orthorhombic SrBi2Ta2O9 (space group No. 36), N in an interstitial position by DFT-r2SCAN => nitrogen Bader net charge at a total defect charge of +5 0.87 e, nitrogen Bader net charge at a total defect charge of +3 0.48 e, nitrogen Bader net charge at a total defect charge of 0 -0.54 e, nitrogen Bader net charge at a total defect charge of -1 -0.85 e, nitrogen Bader net charge at a total defect charge of -3 -1.52 e